{"compound": "monoclinic La2YIn3Se6", "space_group": "C2/m, No. 12", "method": "HSE12s", "computed E_gap [eV]": 1.34}
{"compound": "W3Mo3Pt2", "space_group": "P-4m2", "system": "+2.4% biaxial strain in the (001) plane, other dimensions held", "method": "DFT-r2SCAN", "electronic density of states near the Fermi level (within about 0.2 eV) [states/eV per atom]": 0.802, "energy relative to the unstrained structure [meV per atom]": 32.98, "mean in-plane stress σ∥ (positive = tensile) [GPa]": 13.63}